Calculated properties

[Ga(H2O)6]3+ = [Ga(OH)(H2O)5]2+ + H+ (aqueous) was studied in ωB97M-V/SMD//B3LYP-D4 with no outer waters and a literature proton hydration energy (remark: this method missed its lab check; the method's mean absolute error on like measurements is 4.1 log units), where its acid dissociation exponent at 25 °C equals -4.7 and its Δ_rG° at 25 °C equals -26.8 kJ/mol.
the aqueous equilibrium C3H12N2²⁺ ⇌ C3H11N2⁺ + H⁺ (ligand, in any protonation state: 1,3-diaminopropane) was studied in ωB97M-V/SMD//B3LYP-D4 with no outer waters and a literature proton hydration energy (remark: this method missed its lab check; the method's mean absolute error on like measurements is 3.0 log units), where its acid dissociation exponent at 25 °C equals 5.2 and its Δ_rG° at 25 °C equals 29.8 kJ/mol.
the acid dissociation [Sn(OH)2(H2O)] ⇌ [Sn(OH)3]⁻ + H⁺ in water was studied in LC-ωPBE-D3(BJ)/SMD//B3LYP-D4 with no outer waters and a literature proton hydration energy (remark: the same calculation in ωB97M-V/SMD missed its lab check; the method's mean absolute error on like measurements is 4.1 log units), where its acid dissociation exponent at 25 °C equals 9.1.
Within r2SCAN-D4/SMD//B3LYP-D4 with 12 explicit outer waters, the dissociation of [Ba(H2O)9]²⁺ into [Ba(OH)(H2O)7]⁺, H2O and H⁺ in water (remark: the same calculation in ωB97M-V/SMD missed its lab check; the method's mean absolute error on like measurements is 2.6 log units) is found to have an acid dissociation exponent at 25 °C of 11.6.